Computed values

[RPBE ΔSCF on r2SCAN+rVV10 geometries] pristine RuAl(110), surface Ru atom (bonded to 6 Al and 4 Ru, and to I of the adsorbate; level with the adsorbate-free surface's top heavy atom; one of 6 alike) beside reacted TiI4 (split into I3Ti (on Al and Ru) and I (on Al and Ru)), coverage 1.00 per nm² (remark: its lab check passed, but had no case like this; its calibration, in a metal, may not carry over; other products may be lower): binding energy Eb of the ruthenium 3d5/2 level with respect to the Fermi energy after calibration to one experimental line = 278.59 eV
[RPBE ΔSCF on r2SCAN+rVV10 geometries] clean (0001) surface of ruthenium, surface Ru atom (bonded to 9 Ru, and to O of the adsorbate; level with the adsorbate-free surface's top heavy atom; one of 2 alike) beside intact adsorbed benzaldehyde, coverage 0.99 per nm² (remark: its lab check passed, but had no case like this): binding energy Eb of the ruthenium 3d5/2 level with respect to the Fermi energy after calibration to one experimental line = 279.69 eV, Ru 3d5/2 CLS relative to the substrate component = -0.31 eV